DFT results

Calculations on NbSnBi (#9) with LDA (remark: doubtful: it includes the strain energy of another functional's geometry) yield a formation energy of -0.09 eV/atom. Calculations on Li2CaMgAsPO8 (P3) with MACE-MPA-0 (machine-learned potential) yield a formation energy of -2.45 eV/atom. With revTPSS, we obtain for AuSbS2 (R3m) (remark: doubtful: it includes the strain energy of another functional's geometry) a formation energy of 0.14 eV/atom. With vdW-DF-C09, we obtain for AlZrN2 (#164) a formation energy of -1.59 eV/atom. With PET-OMat-S (machine-learned potential), we obtain for Sn4As3 (#166) a formation energy of -0.08 eV/atom. With PBE, we obtain for Ca3SrS (#221) a formation energy of -0.70 eV/atom. Calculations on TiAsCl (P3m1) with PET-OMAD-S+D3(BJ) (machine-learned potential) yield a formation energy of -0.95 eV/atom. Calculations on HfFe6Ge6 (#191) with PBE yield a formation energy of -0.25 eV/atom. Calculations on Ge4SSeTe2 (Pm) with PET-OMat-S (machine-learned potential) (remark: doubtful: it includes the strain energy of another functional's geometry) yield a formation energy of -0.14 eV/atom. Calculations on Cd2SeTe (#160) with PBE yield a formation energy of -0.52 eV/atom. Calculations on Hf2Zr3O10 (#12) with SevenNet-0 (machine-learned potential) yield a formation energy of -3.39 eV/atom. With PBEsol, we obtain for Ni3AgIn2 (#107) a formation energy of 0.03 eV/atom. With PBE, we obtain for CdHg5S6 (C2) a formation energy of -0.23 eV/atom. With PBE, we obtain for TaWCo (P3m1) a formation energy of 0.28 eV/atom. Calculations on KIn2CP (P4mm) with PET-OMat-S (machine-learned potential) yield a formation energy of 0.44 eV/atom. Calculations on antifluorite Mg2Sn (Fm-3m) with PBEsol yield a formation energy of -0.22 eV/atom. When it is measured, the formation enthalpy is -78 kJ/mol, or -0.27 eV/atom (calcium fluoride structure). Calculations on PtPdSe2S2 (#4) with rev-vdW-DF2 yield a formation energy of -0.30 eV/atom. Calculations on Co2AgCu (#187) with PBE yield a formation energy of 0.33 eV/atom. Calculations on Li2ClF (#123) with PET-MAD-S 1.6 (machine-learned potential) yield a formation energy of -2.45 eV/atom. Calculations on HfSi6C7 (#160) with MACE-MPA-0 (machine-learned potential) yield a formation energy of -0.15 eV/atom. Calculations on YLuF6 (#10) with PBEsol yield a formation energy of -4.05 eV/atom. With PBE, we obtain for La7Rh3 (P63mc) a formation energy of -0.53 eV/atom. Calculations on BeZn3O4 (#121) with PBEsol yield a formation energy of -1.79 eV/atom. With PET-OMAD-S+D3(BJ) (machine-learned potential), we obtain for PbSi5C6 (#157) a formation energy of 0.05 eV/atom. Calculations on GaAlSb2 (#8) with PBEsol yield a formation energy of -0.10 eV/atom. Calculations on Ta2NbCN2 (P3m1) with LDA (remark: doubtful: it includes the strain energy of another functional's geometry) yield a formation energy of -1.17 eV/atom. With PBE, we obtain for ZnSnO3 (#62) a formation energy of -1.48 eV/atom. With PET-OMat-S (machine-learned potential), we obtain for Zr8C3N5 (#8) a formation energy of -1.52 eV/atom. With PET-OMat-S (machine-learned potential), we obtain for LiPt2In3 (R3m) a formation energy of -0.50 eV/atom. With PW91, we obtain for HfZr2TiSi8 (#38) a formation energy of -0.58 eV/atom. With LDA, we obtain for ReSSe (#187) a formation energy of -0.30 eV/atom. With rSCAN, we obtain for CdSiTe2 (#187) (remark: doubtful: it includes the strain energy of another functional's geometry) a formation energy of 0.12 eV/atom.